DFT results

| Formula | System | Method | Remark | Isotropic static electronic polarizability [Å^3] |
|---|---|---|---|---|
| gaseous Zn(NHtBu) | name: (tert-butylamido)zinc | ωB97M-V without VV10//ωB97X-D3(BJ) | not checked against measurements | 14.6 |
| gaseous RuOF | name: fluorooxoruthenium | ωB97M-V without VV10//ωB97X-D3(BJ) | not checked against measurements; a ground state's spin is unsure | 5.83 |
| gaseous TiCl3(OCH2CF3) | name: trichloro(2,2,2-trifluoroethoxo)titanium | ωB97M-V without VV10//ωB97X-D3(BJ) | not checked against measurements | 16.6 |
| gaseous ZrCp(OH) | name: (cyclopentadienyl)(hydroxo)zirconium | ωB97M-V without VV10//ωB97X-D3(BJ) | not checked against measurements | 17.8 |
| gaseous RhH3 | name: rhodium trihydride | ωB97M-V without VV10//ωB97X-D3(BJ) | not checked against measurements | 5.37 |
| gaseous TaCl4(OCH2CF3) | name: tetrachloro(2,2,2-trifluoroethoxo)tantalum | ωB97M-V without VV10//ωB97X-D3(BJ) | not checked against measurements | 19.7 |
| gaseous TiH4 | name: titanium tetrahydride | ωB97M-V without VV10//ωB97X-D3(BJ) | not checked against measurements | 6.95 |
| gaseous AlCl3(NCMe) | name: (acetonitrile)trichloroaluminium | ωB97M-V without VV10//ωB97X-D3(BJ) | not checked against measurements | 14.1 |
| gaseous RuOBr3 | name: tribromooxoruthenium | ωB97M-V without VV10//ωB97X-D3(BJ) | not checked against measurements | 16.8 |
| gaseous MnO3Cl | name: chlorotrioxomanganese | ωB97M-V without VV10//ωB97X-D3(BJ) | not checked against measurements | 8.41 |
| gaseous GaCl(NEtMe) | name: chloro(ethylmethylamido)gallium | ωB97M-V without VV10//ωB97X-D3(BJ) | not checked against measurements | 14.1 |
| gaseous SiCl2(NEtMe) | name: dichloro(ethylmethylamido)silicon | ωB97M-V without VV10//ωB97X-D3(BJ) | not checked against measurements | 15.6 |